revPBE gives trigonal RbLiSO (P3m1, No. 156) a harmonic mean of the directional hole effective masses of 2.869 m_0.
PBE predicts that CaSrZr2O6 (P4/mmm) (remark: doubtful) has a harmonic mean of the directional hole effective masses of 1.283 m_0.